Simulation summary

formula  space group  system  functional  remark  result
Si(100)-(2×1), with one H on each dimer atom  -  reaction MoO2Br2 → MoO2Br* + Br* (opening one of the surface's Si-Si bonds), 1.18 nm² cell, gas at 10 Pa  transition-state theory on rev-vdW-DF2//r2SCAN+rVV10  this method missed its lab check on sticking probabilities; a lower path may exist; with estimated vibrations  log k (base 10, k in s⁻¹) for the surface reaction from the adsorbed state at 250 °C -4.2
an extra Ru atom in amorphous La2O3  -  charge +1, Fermi level at mid-gap, mean over cells' lowest sites  DFT-r2SCAN  not checked against measurements; a learned potential made the glass; the glass settled further in some cells  solution energy with bulk ruthenium as the reference state 1.54 eV; solution energy relative to a free ruthenium atom -4.74 eV
Ru(0001): cyclo[C(C)CHCHC(CC)CHCH]* → cyclo[C(C)CCHC(CC)CHCH]* + H*  -  -  optB88-vdW//rev-vdW-DF2  not checked against measurements  reaction energy for separately adsorbed reactants and products 0.49 eV
InAs  F-43m  antiphase boundary on (110), after sliding sideways from the ideal structure, under 3% tensile strain along the plane's normal, counting the work against that constant stress  DFT-r2SCAN  not checked against measurements  fault energy per unit area 426 mJ/m²
Si-substituted Pbca ZrO2 (antipolar orthorhombic), Si/(all cations) = 6.25%  -  clamped to the polar phase's (001) plane at -1% biaxial strain, in its own lowest orientation, one quasi-random Zr30Si2O64 cell  DFT-PBEsol  not checked against measurements  smallest pseudocubic lattice constant 4.988 angstrom; length of the middle pseudocubic axis 5.063 angstrom; maximum pseudocubic lattice parameter 5.237 angstrom
α-PbO2-type TiO2 with 1 Ce for Ti in 8 formula units  -  stress-free, space group C2  r2SCAN+rVV10  not checked against measurements; the α-PbO2-type cell is partly reconstructed; the α-PbO2-type cell's phonons weren't tested  smallest lattice constant 4.675 angstrom; middle value of the three lattice constants 4.948 angstrom; lattice constant along the longest crystallographic axis 5.542 angstrom; V/Z 32.04 Å³; greatest distance of any atom from its ideal site 0.37 angstrom
Al  No. 225  in biaxial tension in (111), equal strains in the plane, free along its normal  DFT-PBEsol  -  average in-plane true stress at 0.8% biaxial strain 1.05 GPa; average in-plane true stress at 2% biaxial strain 2.39 GPa; average in-plane true stress at 4% biaxial strain 4.15 GPa; average in-plane true stress at 6% biaxial strain 5.43 GPa; average in-plane true stress at 8% biaxial strain 6.23 GPa; average in-plane true stress at 10% biaxial strain 6.74 GPa
β-ZrF4(100) surface  -  ligand transfer F* + AlCl(CH3)2 → Cl* + AlF(CH3)2, which hands Cl to a top Zr atom (originally bonded to 6 F; already with 1 Cl in place of as many F), 1.54 nm² cell  ωB97M-V//r2SCAN+rVV10  not checked against measurements  pre-reaction adsorption energy, negative for a bound state -1.77 eV; energy of reaction between the separated reactants and the separated products 0.41 eV; energy of reaction from the isolated reactants to the adsorbed products, without desorption -1.65 eV; product desorption energy 2.05 eV; ΔE_r between separated reactants and separated products, surface in its lowest-lying structure found 0.25 eV